DFT results

| Formula | Space group | Functional | Calculated band gap [eV] |
|---|---|---|---|
| TiAgNS | Pmn2_1, no. 31 | hybrid DFT (HSE06) | 1.31 |
| CsK4BaMg8Ga8(NO)F48·2H2O | P1, no. 1 | GW (G0W0@HSE06) | 7.34 |
| Ca3MoO6 | R-3 | hybrid DFT (HSE06) | 4.02 |
| In7P5S3 | R3m, no. 160 | hybrid DFT (HSE06) | 1.54 |
| Fe3O2F5 | Cc, no. 9 | r2SCAN+U | 2.30 |
| SrBeC2O6 | C2, no. 5 | hybrid DFT (HSE06) | 7.11 |
| Mn2Al2O7 | P2/m | DFT (r2SCAN) | 1.24 |
| Fe2CuTlSe2S2 | P2, no. 3 | hybrid DFT (HSE06) | 1.96 |